DFT (r2SCAN) run on Na₂CrZr₂Se₆ (#12) finished: formation energy per atom = -1.4 eV/atom
DFT (r2SCAN) run on CsSiH5 (Imma) finished: formation energy per atom = -0.1 eV/atom
DFT (r2SCAN) run on Y₂Zn₂In (#127) finished: formation energy per atom = -0.5 eV/atom
DFT (r2SCAN) run on CaYCuSi₃ (#69) finished: formation energy per atom = -0.7 eV/atom